Simulation summary

Li$_{8}$SnGeO$_{8}$ (Amm2) / mBJ / electron effective mass m*: 0.78 m₀
C2H4N2Se2 (P21/c) / r2SCAN+D3(BJ) / electron effective mass m*: 1.10 m₀
In$_{2}$ScAl$_{2}$N$_{5}$ (I-4m2), on the lattice of In2GaAl2N5 / DFT-r2SCAN / electron effective mass m*: 0.26 m₀
Na$_{2}$SeS (P6$_{3}$mc), +1.6% biaxial strain in the (10-10) plane / LMBJ / electron effective mass m*: 0.61 m₀
C4H5Br3O3 (P-1), at 6 GPa / rVV10 / electron effective mass m*: 1.09 m₀
dry ice (carbon dioxide) / r2SCAN+rVV10 / electron effective mass m*: 0.69 m₀
β-tetrathiafulvalene (C$_{6}$H$_{4}$S$_{4}$), at 1 GPa / r2SCAN+rVV10 (remark: doubtful) / electron effective mass m*: 2.46 m₀
ScGe$_{3}$O$_{6}$H$_{3}$ (R3m) / DFT-r2SCAN / electron effective mass m*: 0.86 m₀